Calculated properties

Crystal	Space group	Method	K_0 [GPa]
Co5Cu7	Cmmm	SevenNet-l3i5 (machine-learned potential)	199